Computed values

* bare Mo(110) versus AlN(0001), with NH2 on three in four of the top Al atoms and NH3 on the rest, initial uptake of MoO2Cl2 after the inhibitor 3-hexyne (100 Pa; a full layer wherever it stays), precursor at 10 Pa: transition-state theory on rev-vdW-DF2//r2SCAN+rVV10 (no better than guessing on published processes) (remark: this method missed its lab check on sticking probabilities; first steps on ideal surfaces, not a film's selectivity; the limits are for a further step that takes 1 s or no time; this approach missed its lab check on selectivity; uptake on AlN is rough; uptake on Mo(110) is rough) lower limit of log_10[R_uptake(Mo(110))/R_uptake(AlN)] at 250 °C -3.8, lower limit of log_10[R_uptake(Mo(110))/R_uptake(AlN)] at 400 °C -2.7, lower limit of log_10[R_uptake(Mo(110))/R_uptake(AlN)] at 550 °C -2.0, upper bound of log_10(r_Mo(110)/r_AlN), r = uptake rate, at 250 °C -0.6, upper bound of log_10(r_Mo(110)/r_AlN), r = uptake rate, at 400 °C -0.3, upper bound of log_10(r_Mo(110)/r_AlN), r = uptake rate, at 550 °C 0.0